Simulation summary

Within r2SCAN, 119Sn Mössbauer spectroscopy of ordered BaAg₂Sn₁.₅Ge₀.₅ in P4̄m2 is found to have a mean isomer shift against CaSnO3 or SnO2 of 2.07 mm/s.
Within r2SCAN, the 119Sn Mössbauer spectrum of Mn5Sn7 in I4mm is found to have a mean isomer shift against CaSnO3 or SnO2 of 2.21 mm/s.
119Sn Mössbauer spectroscopy of InSn₃ in Immm was studied in r2SCAN, where its mean isomer shift against CaSnO3 or SnO2 equals 2.53 mm/s.
119Sn Mössbauer spectroscopy of GdZnSn₂ in P4/nmm was studied in r2SCAN, where its mean isomer shift against CaSnO3 or SnO2 equals 2.13 mm/s.